First-principles data

1. Cu2GaSe4Tl (#82): LDA G_VRH 25.57 GPa, E_Hill 68.45 GPa, highest Γ-point phonon frequency of the simulation cell 240.1 cm⁻¹, Hill-averaged Poisson ratio 0.339, longitudinal wave speed c_L in a polycrystal 3.984 km s⁻¹, isotropic aggregate V_S 1.968 km s⁻¹